First-principles data

When Pb3O4 (P42/mbc) (ion: O, by: vacancy, directions: 1) is calculated with a learned potential (on structures that it relaxed and DFT didn't), the activation energy for oxygen migration by the vacancy mechanism along the most favourable path, from a machine-learned interatomic potential is 0.48 eV.
We ran a learned potential (on structures that it relaxed and DFT didn't) on olivine-type BeAl2O4 (ion: O, by: vacancy, directions: 1) and found that its activation energy for oxygen migration by the vacancy mechanism along the most favourable path, from a machine-learned interatomic potential is 1.85 eV.